Calculated properties

Within LAK on r²SCAN geometries, a Zn atom (bonded to 4 O; 3.94 Å from the defect) at an O vacancy (charge +2; the missing O was bonded to 1 Ga and 2 Zn; nearest metals Zn at 2.3 Å, Zn at 3.0 Å, Ga at 3.4 Å, Zn at 3.5 Å and Ga at 3.6 Å) in amorphous InGaZnO4 (remark: such values missed their lab check; a learned potential made the glass; includes a lasting rearrangement of the glass; the sign means little, as η is near 1) is found to have a quadrupole coupling C_Q of ⁶⁷Zn of 24.6 MHz.